{"formula": "clean (110) surface of tungsten", "case": "tricarbonyl(trimethylenemethane)ruthenium adsorbed on a full inhibitor layer of pyridine (bound by pyridine → C5H4N* + ½ H2; 4.7 per nm²), 1.48 nm² cell", "xc": "r2SCAN+rVV10", "shortest distance from the molecule's H to an inhibitor's H [Å]": 2.07, "height of the precursor's Ru above the undisturbed layer's top heavy atom [Å]": 3.3, "net Bader charge of the adsorbed molecule [e]": -0.02}
{"formula": "gaseous Fe(dmbd)(CO)2", "case": "name: dicarbonyl(2,3-dimethylbutadiene)iron", "xc": "ωB97M-V without VV10//ωB97X-D3(BJ)", "remark": "a ground state's spin is unsure", "dipole moment [D]": 1.33}
{"formula": "SiH3(NMe2) adsorbed on bare rutile SnO2(110)", "case": "coverage 0.78 per nm², intact", "xc": "r2SCAN+rVV10", "remark": "not checked against measurements; depends on the slab's thickness; at best metastable, as a reacted form is lower in r2SCAN+rVV10", "adsorption energy (negative if bound) [eV]": -1.96}
{"formula": "otherwise hydrogen-covered (0001) face of 4H-SiC with bilayer steps", "case": "reaction BH2* → BH* + H* (decomposition of an adsorbed fragment; the group's H moves to a surface C atom that is two bonds from its site) at two neighbouring atoms of a step's edge (C-BH2 and bare C), 2.62 nm² cell", "xc": "ωB97M-V//r2SCAN+rVV10 with a CCSD(T) cluster correction", "remark": "not checked against measurements; other bonds change too", "reaction energy [eV]": -0.63}